DFT results

Q: What does r2SCAN give for a neutral Ni antisite on the Mo site in Ni7Mo [Fm-3m, #225] (calculated in a cell of 32 atoms)?
A: The DOS near E_F (about ±0.4 eV) is 1.161 states/eV per atom, the spin polarization ratio near the Fermi energy is -52.24 %, the M_tot per cell is 12.62 μ_B and the largest on-site spin moment is 0.949 μ_B.